Calculated properties

At the LDA level, monoclinic ordered MoTe0.5S1.5 (Cm, no. 8) shows a directionally averaged hole effective mass (harmonic mean) of 0.882 m_e.
According to PBE+D3(BJ), a 2D sheet of monoclinic S5TeW3 (Cm, no. 8) (1L) has a directionally averaged hole effective mass (harmonic mean) of 0.487 m_e.
According to GLLB-SC, monoclinic MoSeTe (C2/m, no. 12) has a directionally averaged hole effective mass (harmonic mean) of 1.265 m_e.
According to PBE, GeSiS3O (P1) has a directionally averaged hole effective mass (harmonic mean) of 1.428 m_e and a ΔE_mix vs. I-4 GeSiO4 and I-4 GeSiS4 of 45.80 meV atom⁻¹.
According to PBEsol, monoclinic ordered MgGe0.5Si0.5N2 (Pc, no. 7) has a directionally averaged hole effective mass (harmonic mean) of 1.656 m_e, a shear modulus (VRH average) of 93.04 GPa and an aggregate Young's modulus Y (VRH) of 235.2 GPa.
At the PBEsol level, orthorhombic AlAs3GaIn (Imm2, no. 44) (remark: doubtful: the gap is so narrow that the bands may be inverted) shows a directionally averaged hole effective mass (harmonic mean) of 0.047 m_e.
At the LDA level, monoclinic CsInTe3 (P21/c, no. 14) shows a directionally averaged hole effective mass (harmonic mean) of 1.016 m_e.
According to GLLB-SC, W2MoS3Se3 (Cm) has a directionally averaged hole effective mass (harmonic mean) of 0.783 m_e.
At the PBE+D3(BJ) level, triclinic ordered K2Zn1.5Cd0.5O3 (P1, no. 1) shows a directionally averaged hole effective mass (harmonic mean) of 0.705 m_e and a ΔE_mix vs. P21/c K2Cd2O3 and P21/c K2Zn2O3 of 3.161 meV atom⁻¹.
At the PBEsol level, orthorhombic ordered Cs0.5Rb0.5O (Imm2, no. 44) shows a directionally averaged hole effective mass (harmonic mean) of 1.796 m_e, a highest Γ-point phonon frequency of the simulation cell of 835.8 1/cm and a ΔE_mix vs. Immm CsO and Immm RbO of 5.889 meV atom⁻¹.
According to WC, rhombohedral ordered RbO3I0.5Br0.5 (R3m, no. 160) has a directionally averaged hole effective mass (harmonic mean) of 0.929 m_e, a highest Γ-point phonon frequency of the simulation cell of 728.0 1/cm and a ΔE_mix vs. R3m RbO3Br and R3m RbO3I of 16.26 meV atom⁻¹.
At the GLLB-SC level, a 2D sheet of rhombohedral GeO3Si (R-3, no. 148) (1L) shows a directionally averaged hole effective mass (harmonic mean) of 1.899 m_e.